[r²SCAN+rVV10, for the best-conducting or the mean polarisation] BaGe3 in P63/mmc, #194: E_pl of the lowest plasmon mode (best-conducting or average polarization) = 11.73 eV